Computed values

Crystal & Symmetry & System & Functional & Remark & Electron affinity [eV] \\
\hline
NiVO$_{4}$ & No. 12 & (001) surface, 12.0 Å thick film & DFT-HSE06 & doubtful & 6.78 \\
Cd$_{2}$HgTe$_{3}$ & - & (100) surface slab, film thickness ca. 14 Å, Miller–Bravais indices {11-20} in the underlying hexagonal lattice & HLE16 & - & 4.93 \\